When wurtzite Al0.75Sc0.25N co-doped with Zn (4.17% of cation sites) and Si (4.17% of cation sites) (zero pressure, one Al32Sc12Si2Zn2N48 SQS) is calculated with r²SCAN+rVV10 (remark: this method missed its lab check), the optical permittivity perpendicular to c is 4.87 and the optical permittivity along c is 5.09.
When gaseous GeH2Me (name: dihydrido(methyl)germanium) is calculated with ωB97X-D3(BJ), the zero-point energy is 1.379 eV, the lowest harmonic wavenumber is 155 cm-1 and the highest harmonic wavenumber is 3172 cm-1.
We ran r²SCAN+SOC + Boltzmann transport with a constant mean free path on HfBeSi [#194] (after r2SCAN structural relaxation) (remark: not checked against measurements) and found that its transverse orbital magnetoresistance Δρ/ρ (averaged over three axes, with field times mean free path at 100 T nm) is 6.8 %, its transverse orbital magnetoresistance Δρ/ρ (averaged over three axes, with field times mean free path at 1000 T nm) is 160 %, its longitudinal orbital magnetoresistance Δρ/ρ (averaged over three axes, with field times mean free path at 100 T nm) is 3.3 % and its longitudinal orbital magnetoresistance Δρ/ρ (averaged over three axes, with field times mean free path at 1000 T nm) is 41 %.
We ran PBE0-D3(BJ)//ωB97X-D3(BJ) on the gas-phase ligand exchange Ga(CH3)3 + Si2H6 → GaH(CH3)2 + CH3SiH2SiH3 (remark: not checked against measurements) and found that its reaction enthalpy at 298 K is -8.2 kJ/mol.
We ran r²SCAN on HSE06 geometries on C on N's site next to a vacancy of N in Si2N2O [Cmc21] (charge +3, spin 1/2, about C1 symmetry, nucleus: Si with 1 O at 1.56 Å, 1 N at 1.64 Å and 1 C at 1.75 Å, 1.75 Å from the atom with the most spin) (remark: the isotropic part lacks core polarization) and found that its isotropic ²⁹Si hyperfine coupling a is 57.5 MHz and its axial ²⁹Si hyperfine coupling b (A∥ = a + 2b) is -2.51 MHz.
We ran rev-vdW-DF2//r²SCAN+rVV10 on CO on Ge(100)-(2×1) with each dimer atom capped by a single H (associative (non-dissociative) adsorption at 0.78 nm⁻²) (remark: not checked against measurements) and found that its adsorption energy (negative if bound) is -0.14 eV.
When one CO2 molecule in porous organosilicate glass (SiCOH) with two methyl groups to three Si (modelled as Si27C18O45H54) (at one cell's bottleneck, centred 2.68 Å from the nearest atom of the undisturbed glass, closest contact C to H 2.72 Å, at the transition state) is calculated with r²SCAN+rVV10 (remark: the glass is a bond-switching model; a lower path may be missing), the harmonic wavenumber of the guest with the glass held still (7th highest mode) is 40 cm-1.
We ran r²SCAN-D4//ωB97X-D3(BJ) on gas-phase dissociative attachment (e + GaCl(AsH3) → AsH3 + GaCl⁻) (remark: not checked against measurements) and found that its thermochemical threshold energy at 0 K is -0.21 eV.
When the reaction Ni(CH2CHCH2)(Cp)* → Ni(Cp)* + CH2CHCH2* on Ni-terminated δ-Ni2Si(100) (axes b < a < c) is calculated with optB88-vdW//rev-vdW-DF2 (remark: this method puts whole depositions too far uphill), the reaction energy (each species adsorbed separately) is -0.49 eV.
When the removal of one surface atom as H2O(g) on HF-dosed SiO2 (0001) surface (α-quartz, initially 9.7 geminal Si-OH per nm²) after adsorption of 5.6 HF per nm² (surface area of 1.44 nm² per cell) is calculated with r²SCAN+rVV10 (remark: not checked against measurements; an upper bound), the removal energy (at the easiest site found, with any ligands taken from the surface) is 0.70 eV.
We ran r²SCAN on interfacial H in Mo(110)/bcc Ta(110) matched in a coincidence cell (Γ = 1/0.63 atoms/nm², 9:8 interface supercell, twisted by 19.5°, Ta lattice strained 1.1% and 1.1%) (remark: this method missed its lab check; an idealized interface, with no sites tried inside the Ta; an atom of the conductor has entered the other material) and found that its Rice-Wang change in the work of separation per solute atom (negative if embrittling) (solute on the Mo fracture surface) is -0.64 eV and its change in the work of separation per area (solute on the Mo fracture surface) is -0.16 J/m².
When a junction of two Si-terminated CaF2-type CoSi2(111) electrodes separated by a layer of O with an areal density of 14.7 atoms nm⁻² (listed from the bottom up, close-packed rows parallel, the two leads twinned) is calculated with r²SCAN (remark: this method missed its lab check; an idealized interface; the parted faces rebuild), the work of separation (at the weakest cut) is 1.29 J/m².
When MoNiP8 [#163] (after r2SCAN structural relaxation) is calculated with PBEsol + Boltzmann transport with a constant mean free path (remark: the same calculation in r2SCAN missed its lab check; the mean Hall coefficient's sign depends on the scattering that is assumed), the apparent carrier density from the size of the mean Hall coefficient at 295 K is 0.421 ×10²² cm⁻³ and the Hall mobility at 295 K per nm of mean free path is 2.38 cm²/(V s).
When the reaction Si-H + CH3OH → Si-OCH3 + H2 of one molecule with one Si-H bond in a-SiN:H with 20 at.% H (Si44N62H26 model) (at one 1.49 Å bond picked for a low product, with the attacked Si bonded to 1 H and 3 N, and the leaving H to 1 Si, before the molecule comes) is calculated with r²SCAN+rVV10 (remark: the glass is a bond-switching model), the Bader charge of the attacked Si is 2.99 e and the Bader charge of the leaving H is -0.68 e.
We ran r²SCAN on Pt_Si at the 60° perfect dislocation in silicon [#227] (Burgers vector 1/2⟨110⟩, line along ⟨110⟩, glide plane (111), core structure: glide set, with a 5/7 ring and its core atoms paired along the line, one defect per 15.4 Å of line) (remark: this method missed its lab check; the clean dislocation would itself be charged) and found that its binding energy to the dislocation (positive if they attract, charge 0) is 1.65 eV.
We ran r²SCAN+rVV10//rev-vdW-DF2 on the reaction SiHCH2CHCH2* → CH2CHCH2* + SiH* on Si-terminated MnP-type RhSi(011) (axes b < a < c) (remark: the same calculation in rev-vdW-DF2 missed its lab check) and found that its activation barrier from the adsorbed reactant is 0.49 eV.